Q: What does MACE-MPA-0 (machine-learned potential) give for Si substituting for O (site 3 of 4) in Sr2GeO4 (space group P21/c) (1 in 16)?
A: The energy of substitution is 6.77 eV.

Task: estimate the DFT-PBEsol result for Sn substituting for Al (site 1 of 3) in TiAl2 (space group Cmmm) (1 in 24).
Answer: energy of substitution 0.64 eV

Task: estimate the DFT-PBEsol result for Nb substituting for Ti (15-fold site) in Ti3Pt2Si3 (space group Cmcm) (1 in 18).
Answer: energy of substitution 0.35 eV

Q: What does DFT (LDA) give for Sc substituting for Y in YSi2 (space group P6/mmm) (1 in 8) (remark: doubtful: it includes the strain energy of another functional's geometry)?
A: The energy of substitution is 0.60 eV.